Calculated properties

GeTiZr (Pmm2)
functional: WC
electronic density of states near the Fermi level (within about 0.2 eV): 0.832 states/eV per atom

Ba2Mg2SeS3 (Pmm2)
functional: GGA-PBEsol
static dielectric constant ε_0: 14.1

Cs2Te5 (C2/m)
functional: AM05
hole effective mass (harmonic mean over directions): 0.422 m_0

FeNi2Ag (R-3m)
functional: r²SCAN
remark: without LO-TO splitting
top zone-centre optical mode: 296 cm-1

AuGaTe2 (I-42d)
functional: GGA-PBEsol
B_0: 55 GPa

CdF6SrZn (P312), -1% biaxial strain in the (0001) plane
functional: DFT-LDA
ΔE vs. the undeformed cell: 0.911 meV/atom
mean biaxial stress (tension positive): -0.792 GPa

Ag2ScGaSSe3 (P1)
functional: r²SCAN
highest Γ-point phonon frequency of the simulation cell: 349.6 cm-1
E_mix (ref. Ag2Ga2SSe3 and Ag2Sc2SSe3, both C2): 7.890 meV/atom

SrCd2O3 (Immm)
functional: GGA-PBEsol
enthalpy of formation: -1.59 eV atom⁻¹

Ag2S3SnTeZn (Cm)
functional: MN15
calculated energy gap: 2.45 eV

MgScZr (P4/nmm)
functional: HSE
enthalpy of formation: -0.03 eV atom⁻¹

B2 CoGa (Pm-3m), +2% biaxial strain in the (111) plane
functional: r²SCAN
lattice parameter along the a axis: 2.872 Å
D_calc: 9.029 g/cc
average nearest-neighbour interatomic distance: 2.435 Å
shortest bond length from Ga to its first coordination sphere: 2.435 Å
longest Ga–X distance (X = first-shell neighbor): 2.504 Å
out-of-plane strain normal to (111): -1.134 %
lab value: unstrained CoGa (B2, Pm-3m): a = 2.86 Å

pyrochlore Lu2O7Sn2
functional: vdW-DF2
V/N: 13.5 Å^3/atom

As2TaY2Zr (Immm)
functional: r²SCAN
electronic density of states near the Fermi level (within about 0.4 eV): 0.728 states/eV per atom
highest Γ-point phonon frequency of the simulation cell: 238.6 cm-1
E_mix (ref. YZrAs and YTaAs, both I4/mmm): 18.19 meV/atom

C4Cr4N2NbTa (Imm2)
functional: rMS-RPBEl
enthalpy of formation: -0.14 eV atom⁻¹

ordered HgS0.875Se0.125 (P3m1)
functional: HSE
remark: doubtful: it includes the strain energy of another functional's geometry
enthalpy of formation: -0.22 eV atom⁻¹

Au4InSn3 (Pmm2), on the lattice of Au4AgSn3
functional: PET-MAD-S 1.6 (machine-learned potential)
remark: without LO-TO splitting
top zone-centre optical mode: 178 cm-1